{"formula": "BaAl4", "sg": "I4/mmm", "case": "(100) slab, 9.1 Å thick film", "xc": "r2SCAN", "remark": "doubtful: it includes the strain energy of another functional's geometry", "surface formation energy [J m⁻²]": 0.8}
{"formula": "CdInAlO4", "sg": "R3m", "xc": "PBEsol", "average electron effective mass [mₑ]": 0.22}
{"formula": "Fe3Co2Pt", "sg": "P2/m", "xc": "PBE", "unit-cell edge length a [Å]": 3.949, "cell parameter along the b axis [Å]": 3.252, "lattice constant c [Å]": 6.159, "crystal density [g/cm3]": 10.65, "average nearest-neighbor distance [Å]": 2.496, "average distance between Pt and its 14 nearest neighbours [Å]": 2.730}
{"formula": "InAlO3", "sg": "R3c", "xc": "PBE", "polycrystalline shear modulus in the Voigt-Reuss-Hill approximation [GPa]": 94.38, "modulus of elasticity (Hill average) [GPa]": 238.4, "elastic stiffness c11 [GPa]": 351.5, "elastic stiffness c12 [GPa]": 142.9, "elastic stiffness c13 [GPa]": 81.37, "elastic stiffness c33 [GPa]": 239.5}
{"formula": "Co2NiSi6", "sg": "C2/m", "xc": "LDA", "mean density of states in a window of roughly ±0.4 eV centred on E_F [states/eV per atom]": 0.257}
{"formula": "Sn8Ge4PbSi3", "sg": "P3m1", "xc": "LDA", "remark": "doubtful: it includes the strain energy of another functional's geometry", "formation energy [eV atom⁻¹]": 0.2}
{"formula": "GeSb2Te4", "sg": "R3m", "case": "2D sheet, 1 ML", "xc": "rev-vdW-DF2", "computed direct gap E_g,dir [eV]": 0.554}
{"formula": "BeBr2", "sg": "Ibam", "case": "Se-on-Br substitution, 1-in-20 replacement", "xc": "PBE+D3(BJ)", "total magnetization of the cell [Bohr magnetons]": 1, "largest atomic spin magnetic moment [Bohr magnetons]": 0.348}